Simulation summary

Sr2CuAsO6 (space group Fm-3m), neutral O interstitial, 40-atom cell, from the pure elements by DFT (r2SCAN) (remark: doubtful: it includes the strain energy of another functional's geometry) → defect formation energy 3.43 eV
Bi5SbTe9 (space group Cm), neutral Te vacancy (site 2 of 6), 30-atom cell, from the pure elements by SevenNet-0 (machine-learned potential) (remark: doubtful: it includes the strain energy of another functional's geometry) → defect formation energy 1.13 eV